## CaMg2Sb2(0001) [P-3m1]/SrMg2Sb2(0001) [P-3m1], coincidence cell 2
r2SCAN+rVV10 results
ideal work of separation (W_sep): 1.33 J/m2
shortest nearest-neighbor distance across the interface: 2.89 Å
interface dipole potential: 0.0782 eV

## Ta(110) [Im-3m]/YMg(110) [Pm-3m]
r2SCAN+rVV10 results
ideal work of separation (W_sep): 3.01 J/m2
shortest nearest-neighbor distance across the interface: 3.01 Å
contact potential across the interface: 1.24 eV